Simulation summary

DFT-r2SCAN predicts that an O atom (bonded to 1 In, 2 Ga and 1 Zn; 3.45 Å from the defect) at interstitial H (charge +1; as a hydroxyl; nearest metals Ga at 2.5 Å, Zn at 2.6 Å, Zn at 2.6 Å, Ga at 2.7 Å and In at 2.7 Å) in amorphous In-Ga-Zn-O (In:Ga:Zn = 1:1:2) (remark: such values missed their lab check; a learned potential made the glass) has a ¹⁷O quadrupolar coupling constant C_Q of 3.33 MHz and an asymmetry ηQ of the quadrupole coupling tensor of 0.67.
HSE06 on r²SCAN geometries predicts that a Ga atom (bonded to 4 O; 3.59 Å from the defect) at an O vacancy holding one H (charge +1; as H on metal; the missing O was bonded to 3 Ga; nearest metals Ga at 2.0 Å, Ga at 2.4 Å, Ga at 2.5 Å, Ga at 3.1 Å and Zn at 3.5 Å) in amorphous Ga-Zn oxide (Ga:Zn = 5:1) (remark: such values missed their lab check; a learned potential made the glass) has a ⁷¹Ga quadrupole coupling constant (C_Q) of -17.8 MHz.
ωB97X-D3(BJ) gives gaseous MgCp⁺ (singlet, cation of: (cyclopentadienyl)magnesium) a zero-point energy correction of 2.310 eV.
rev-vdW-DF2//r²SCAN+rVV10 predicts that the reaction O-[C4H12NSi]* + Hf(OtBu)4 → O-Hf(OtBu)3* + [C4H12NSi]OtBu (Hf(OtBu)4 = tetrakis(tert-butoxo)hafnium) at a full inhibitor layer of bis(dimethylamino)dimethylsilane (bound by SiMe2(NMe2)2 + H* → SiC4H12N* + C2H7N; 2.1 per nm²) on amorphous SiO2 surface bearing 4.1 OH groups per nm² (1.45 nm² supercell) (remark: not checked against measurements; crowded by its periodic images; one patch of a glass that a learned potential made; the slab has a lower form) has a reaction barrier from the adsorbed state of 3.22 eV.
PBEsol on r²SCAN+rVV10 geometries predicts that H-for-O substitution at the (010)-plane 180° ferroelectric domain wall in o-phase (Pca2_1) HfO2 (4-coordinate O site, defect at (0.25, 0.25, 0.25) of the nonpolar prototype cell, charge state +1, one per 53 Å² of a wall that preserves the tetragonal pattern and polar-layer registry) (remark: not checked against measurements; uncorrected for its images' field, which can attract the wall) has a defect binding energy at the domain wall, where positive values favour binding of 0.426 eV and a magnitude of the defect energy difference between the two domains of 0.001 eV.
RPBE//rev-vdW-DF2 gives Co(CH3CH(CH2)NC(CH3)NCH(CH3)CH3) adsorbed on Al/Co-terminated CoAl(110) (remark: the same calculation in rev-vdW-DF2 missed its lab check; the program warned about an electronic state) a ΔE_form (ref. Co(s), CH4(g), NH3(g), H2(g)) of 9.43 eV.
LAK on r²SCAN geometries gives an In atom (bonded to 5 O at 2.04 to 2.23 Å) in amorphous In-Ga-Zn-O (In:Ga:Zn = 4:2:3) (no defects, quench #2) (remark: such values missed their lab check, which had only other elements; a learned potential made the glass) a quadrupole coupling constant C_Q of ¹¹⁵In of -156 MHz.
ωB97X-D3(BJ) predicts that the TS of the addition channel leading to Mo(HCOO)(OH)Br2 in the gas-phase reaction of MoO2Br2 with HCHO (step 1 of 2 on the triplet surface) has an interatomic distance R(H-C) for the bond cleaved during the reaction of 1.10 Å, a H–C Mayer BO (bond cleaved in the reaction) of 0.92, a r(H–O) for the bond made in the reaction of 2.34 Å, a H-O MBO (bond formed on reaction) of 0.00, a r(C–O) for the bond made in the reaction of 3.93 Å and a C-O MBO (bond formed on reaction) of 0.00.
transition-state theory on rev-vdW-DF2//r²SCAN+rVV10 gives the reaction N-H* + Hf(NMe2)4 → N-Hf(NMe2)3* + HNMe2 (Hf(NMe2)4 = tetrakis(dimethylamido)hafnium) at a full inhibitor layer of trichloro(propyl)silane (bound by Si(nPr)Cl3 + H* → SiC3H7Cl2* + HCl; 2.6 per nm²), less one molecule per cell, on amorphous Si3N4 with 4.3×10¹⁴ cm⁻² NH2 and 4.3×10¹⁴ cm⁻² NH (1.16 nm² supercell, gas pressure 10 Pa) (remark: not checked against measurements; its edge-sharing tetrahedra may be unusually reactive; one patch of a glass that a learned potential made; the slab has a lower form; with estimated vibrations) a log10 of the site-normalized net reaction rate in s⁻¹ at 150 °C, with competing channels neglected of -17.0, a log10 of the site-normalized net reaction rate in s⁻¹ at 250 °C, with competing channels neglected of -15.0 and a log10 of the site-normalized net reaction rate in s⁻¹ at 350 °C, with competing channels neglected of -13.7.
r²SCAN with half a core hole predicts that an O atom (neighbours Ga at 1.92 Å (which has 4 O), Ga at 1.94 Å (4 O), Zn at 1.99 Å (5 O), In at 2.28 Å (6 O); 2.47 Å from the defect) at an O vacancy (charge +2; the missing O was bonded to 2 In and 1 Ga; nearest metals Ga at 2.4 Å, In at 2.5 Å, In at 2.5 Å, Ga at 3.0 Å and Zn at 3.1 Å) in amorphous InGaZnO4 (broadening width 1 eV, energies corrected to reproduce the experimental peak in ZnO) (remark: such values missed their lab check; a learned potential made the glass) has an onset energy of the oxygen K-edge NEXAFS spectrum at the 0.25 Mb level of 532.69 eV, a normalized first moment of the O K-edge XAS spectrum over 528–548 eV of 539.20 eV, an O K-edge XAS peak position (1st of 3 peaks) of 535.2 eV, a position of the 2nd of 3 oxygen K-edge absorption peaks of 538.8 eV and a position of the 3rd of 3 oxygen K-edge X-ray absorption peaks of 546.2 eV.
r²SCAN-D4//ωB97X-D3(BJ) predicts that gas-phase SbCl3(NH3) fragmentation yielding SbCl3 and NH3 (remark: not checked against measurements) has an energy required to break the bond at T = 0 K of 0.43 eV.
r²SCAN+rVV10 gives h-BN-like bulk GaN (layers kept flat) with 6.25% of the cations replaced by Mg and 2.08% of the N atoms removed for charge compensation (σ = 0, single SQS configuration, Ga45Mg3N47) (remark: not checked against measurements) a relative energy with respect to the wurtzite phase of 419.6 meV per formula unit.